Q: What does B1WC give for MgCdPbZnSe4 in I-4?
A: The energy relative to the composition-weighted average of Mg₂PbZnSe₄ and Cd₂PbZnSe₄ in their I-42m forms is 0.502 meV/atom.